Q: What does DFT-r2SCAN give for chalcopyrite ZnSiSb2 (+0.5% biaxial strain in the (100) plane) (remark: without LO-TO splitting)?
A: The top zone-centre optical mode is 339 cm^-1.

Q: What does DFT-HSE06 give for tetragonal Sr2NbO4 (I4/mmm) (+1% uniaxial strain along [110]) (remark: without LO-TO splitting)?
A: The top zone-centre optical mode is 606 cm^-1.